| formula | case | theory | remark | result |
|---|---|---|---|---|
| clean (0001) surface of ruthenium | reaction Ru(EtCp)2 → C14H17Ru* + H* (by C-H scission; Ru(EtCp)2 = bis(ethylcyclopentadienyl)ruthenium) at a full inhibitor layer of benzenethiol (bound by PhSH → C6H5* + S* + ½ H2; 1.9 per nm²), 1.57 nm² cell | r2SCAN+rVV10 | an unconfirmed saddle; the inhibitors move aside, over an unknown barrier | reacting C-H distance at the transition state 1.58 Å; reacting H-Ru distance at the transition state 1.78 Å; reacting C-Ru distance at the transition state 2.07 Å |
| clean (111) surface of copper | reaction RuCp2 → C10H9Ru* + H* (by C-H scission; RuCp2 = bis(cyclopentadienyl)ruthenium) at a full inhibitor layer of acetic acid (bound by AcOH → C2H3O2* + ½ H2; 6.7 per nm²), less one molecule per cell,, 1.48 nm² cell | r2SCAN+rVV10 | an unconfirmed saddle; the inhibitors move aside, over an unknown barrier | reacting C-H distance at the transition state 1.82 Å; reacting H-Cu distance at the transition state 1.58 Å; reacting C-Cu distance at the transition state 2.01 Å |
| bare W(110) | reaction HfCp2Cl2 → C10H9Cl2Hf* + H* (by C-H scission; HfCp2Cl2 = dichlorobis(cyclopentadienyl)hafnium) at a full inhibitor layer of butanethiol (bound by BuSH → C4H9* + S* + ½ H2; 2.7 per nm²), 1.48 nm² cell | r2SCAN+rVV10 | the inhibitors move aside, over an unknown barrier | reacting C-H distance at the transition state 1.55 Å; reacting H-W distance at the transition state 1.78 Å; reacting C-W distance at the transition state 2.37 Å |
| clean (100)-oriented TiN surface | reaction Ru(EtCp)2 → C14H17Ru* + H* (by C-H scission, on the surface's metal atoms; Ru(EtCp)2 = bis(ethylcyclopentadienyl)ruthenium) at a full inhibitor layer of methanethiol (bound by MeSH → CH3S* + ½ H2; 6.2 per nm²), less one molecule per cell,, 1.78 nm² cell | r2SCAN+rVV10 | - | reacting C-H distance at the transition state 1.72 Å; reacting H-Ti distance at the transition state 1.77 Å; reacting C-Ti distance at the transition state 2.21 Å |
| clean (0001) surface of cobalt | reaction CoCp2 → C10H9Co* + H* (by C-H scission; CoCp2 = bis(cyclopentadienyl)cobalt) at a full inhibitor layer of (dimethylamino)trimethylsilane (bound by SiMe3(NMe2) → SiC5H14N* + ½ H2; 2.0 per nm²), less one molecule per cell,, 1.47 nm² cell | r2SCAN+rVV10 | its electronic state is in doubt | reacting C-H distance at the transition state 1.44 Å; reacting H-Co distance at the transition state 1.55 Å; reacting C-Co distance at the transition state 1.93 Å |
| clean (110) surface of molybdenum | reaction SiH2(NEt2)2 → C8H21N2Si* + H* (by C-H scission; SiH2(NEt2)2 = bis(diethylamino)silane) at a full inhibitor layer of butanethiol (bound by BuSH → C4H9S* + ½ H2; 5.9 per nm²), less one molecule per cell,, 1.54 nm² cell | r2SCAN+rVV10 | an unconfirmed saddle | reacting C-H distance at the transition state 1.50 Å; reacting H-Mo distance at the transition state 1.91 Å; reacting C-Mo distance at the transition state 2.50 Å |
| bare Pt(111) | reaction Ru(tmm)(CO)3 → C7H5O3Ru* + H* (by C-H scission; Ru(tmm)(CO)3 = tricarbonyl(trimethylenemethane)ruthenium) at a full inhibitor layer of (dimethylamino)trimethylsilane (bound by SiMe3(NMe2) → SiC5H14N* + ½ H2; 1.8 per nm²), 1.67 nm² cell | r2SCAN+rVV10 | the inhibitors move aside, over an unknown barrier | reacting C-H distance at the transition state 1.48 Å; reacting H-Pt distance at the transition state 1.61 Å; reacting C-Pt distance at the transition state 2.07 Å |
| bare C54-TiSi2(001) | reaction Hf(NMe2)4 → C8H23HfN4* + H* (by C-H scission; Hf(NMe2)4 = tetrakis(dimethylamido)hafnium) at a full inhibitor layer of pyridine (bound by pyridine → C5H4N* + H*; 3.8 per nm²), 1.57 nm² cell | r2SCAN+rVV10 | the slab has a lower form | reacting C-H distance at the transition state 2.14 Å; reacting H-Ti distance at the transition state 1.84 Å; reacting C-Si distance at the transition state 5.65 Å |